Formula & Space group & Theory & Interband ε2 (3 eV) & Interband ε2 (5 eV) \\
\hline
ScZn₂Si & P4/mmm & DFT-r2SCAN & 15 & 9.9 \\